r2SCAN meta-GGA predicts that ZnRh4Sr2Sb3 in #115 has a plasma frequency of 3.51 eV, a rms Fermi velocity of 4.01 ×10⁵ m/s, a resistivity times mean free path of 17.7 ×10⁻¹⁶ Ω m², a lowest plasma frequency of 3.12 eV, a highest plasma frequency of 3.70 eV and a resistivity times mean free path along best axis of 15.7 ×10⁻¹⁶ Ω m².

r2SCAN meta-GGA predicts that PbLi2SiSe2S2 in #5 has a quadrupole coupling size (S) of 17.0 MHz and a highest NQR line (S) of 8.96 MHz.

r2SCAN meta-GGA predicts that Pd3Sr2Ge4Si in #115 has an absorption of a small sphere in water (400 to 700 nm) of 24 μm²/μm³ and an absorption of a small sphere in water (700 to 1350 nm) of 5.3 μm²/μm³.

r²SCAN+rVV10 predicts that C16H12Cl4CuN2O5 in #2 has a magnetisation of 0.026 T.

r²SCAN+rVV10 predicts that Na2K3CsSb2 in #156 has a distance to the next valence band of 0.00 eV.

r2SCAN meta-GGA gives Ba3Pt2Ag2Zn4 in P-3m1 an absorption of a small sphere in water (400 to 700 nm) of 24 μm²/μm³ and an absorption of a small sphere in water (700 to 1350 nm) of 7.1 μm²/μm³.

r²SCAN+U shifted to the HSE06 gap predicts that Ce2Ba3O6 in #12 has a refractive index at long wavelengths of 2.21, an electronic permittivity of 4.91, a refractive index at 589 nm of 1.99, a birefringence at long wavelengths of 0.307, a birefringence at 589 nm of 0.188 and an onset of direct absorption at 1 per μm of 1.24 eV.

r²SCAN+rVV10 gives Sc2SrSe4 in #62 an elastic constant (C11) of 110 GPa, an elastic constant (C12) of 34.3 GPa, an elastic constant (C13) of 41.7 GPa, an elastic constant (C22) of 120 GPa, an elastic constant (C23) of 43.9 GPa and an elastic constant (C33) of 118 GPa.

HSE06 hybrid DFT gives Ta2Ca3O8 in #88 a calculated band gap of 5.86 eV.

r²SCAN+rVV10 predicts that Cs3K2NaI6 in C2/m has a volume of 47.2 Å³ per atom.

HSE06 hybrid DFT predicts that UCe4O10 in #87 has a calculated band gap of 0.29 eV.

r2SCAN meta-GGA predicts that RhAsS in #31 has a mean Bader basin volume (Rh) of 15.5 Å³, a mean Bader basin volume (As) of 16.9 Å³ and a mean Bader basin volume (S) of 18.2 Å³.

r²SCAN+rVV10 gives C13H14CuN2O6 in #2 a volume of 9.3 Å³ per atom.

r2SCAN meta-GGA predicts that CuIr4La2P3 in #115 has a states at the Fermi level of 0.31 per eV per atom.

r²SCAN+rVV10 predicts that antimony-121 Mössbauer spectra of Sr2RbSbCl8 in #10 has an isomer shift against InSb (Sb) of -10.79 mm/s, a quadrupole coupling (Sb) of -2.64 mm/s, a field gradient Vzz (Sb) of 6.01 ×10²¹ V/m² and a field gradient's asymmetry (Sb) of 0.14.

r2SCAN meta-GGA gives Ti4BTe2 in I4/m a mean Bader charge (Ti) of 1.05 e, a mean Bader charge (B) of -1.71 e and a mean Bader charge (Te) of -1.24 e.

r2SCAN meta-GGA gives Ag3La2Ca in #123 an absorption of a small sphere in water (400 to 700 nm) of 30 μm²/μm³ and an absorption of a small sphere in water (700 to 1350 nm) of 7.3 μm²/μm³.

r2SCAN meta-GGA predicts that ZnPtSi in #62 has a formation energy of -0.49 eV per atom.

r2SCAN meta-GGA gives MoCaSrRaO6 in #216 a calculated band gap of 2.49 eV.

r²SCAN + SOC gives La2BaO4 in #15 a valence spin splitting of 0.00 meV, a valence spin splitting coefficient α of 0.00 eV Å, a conduction spin splitting of 0.00 meV and a conduction spin splitting coefficient α of 0.00 eV Å.

r²SCAN+rVV10 gives BiBa6Sb2As in #14 a formation energy of -1.21 eV per atom.

r2SCAN meta-GGA gives Cu3Sc3Sb4 in #220 a bulk modulus of 87 GPa.

r²SCAN+U gives MoW3Tl2O12 in #12 a formation energy of -1.98 eV per atom.

r²SCAN shifted to the HSE06 gap gives FeBaN3 in #63 a refractive index at 589 nm (along a) of 5.21, a refractive index at 589 nm (along b) of 3.35 and a refractive index at 589 nm (along c) of 3.22.

r²SCAN+rVV10 predicts that Tl3CeY2Te6 in C2/m has an electron effective mass of 12.00 electron masses.

r²SCAN+rVV10 predicts that Al2MgTe4 in #82 has a bulk modulus of 32 GPa.

r²SCAN shifted to the HSE06 gap + SOC predicts that PaOSeCl in R3m has a refractive index at long wavelengths of 2.63, an electronic permittivity of 6.91, a refractive index at 589 nm of 3.26, a birefringence at long wavelengths of 0.268, a birefringence at 589 nm of 0.657 and an onset of direct absorption at 1 per μm of 2.10 eV.

r2SCAN meta-GGA gives Y4AgZn3 in R-3m a permittivity at 633 nm (ε1) of 0.23 and a permittivity at 633 nm (ε2) of 15.

r2SCAN meta-GGA gives ZnNiSc in #62 a colour CIELAB (L*) of 81, a colour CIELAB (a*) of 0.00, a colour CIELAB (b*) of -2 and a colour CIELAB (C*) of 2.

r²SCAN+rVV10 shifted to the HSE06 gap gives C4H8N6 in #14 a refractive index at 589 nm (at 25° from a) of 1.58, a refractive index at 589 nm (at 16° from c) of 1.82 and a refractive index at 589 nm (along b) of 1.87.

r2SCAN meta-GGA gives Ga4Cu3IrCa2 in #115 a states at the Fermi level of 0.36 per eV per atom.

r²SCAN + SOC gives BaMg2N2 in P-3m1 a r2SCAN gap with the coupling of 1.34 eV.